Calculated properties

| crystal | symmetry | case | method | remark | effective mass of electrons [m₀] |
|---|---|---|---|---|---|
| alpha-germanium selenide | Pnma, orthorhombic | - | rev-vdW-DF2 | - | 0.23 |
| MgAg2ZrSe4 | I-4 | +2.4% biaxial strain in the (001) plane | DFT-r2SCAN | - | 0.73 |
| C<sub>18</sub>H<sub>12</sub>F<sub>4</sub> | P-1, triclinic | uniaxial [010] strain of +2% | r2SCAN+D3(BJ) | doubtful | 1.32 |
| InAl3As2P2 | Pm | - | vdW-DF2 | doubtful | 0.36 |